First-principles data

1. zinc silicon nitride (space group R3m), uniaxial [11-20] strain of -0.75%: GGA-PBEsol lattice constant a 3.059 Å, lattice constant c 15.51 Å, density 4.839 g/cm³, mean distance to the nearest neighbour 1.776 Å, shortest distance from N to its first shell of neighbours 1.653 Å, longest distance from N to its first shell of neighbours 2.092 Å
2. RuCoPtSi6 (space group P3m1): GGA-PBEsol lattice constant a 3.823 Å, lattice constant c 10.20 Å, density 6.737 g/cm³, mean distance to the nearest neighbour 2.345 Å, shortest distance from Co to its first shell of neighbours 2.236 Å, longest distance from Co to its first shell of neighbours 2.363 Å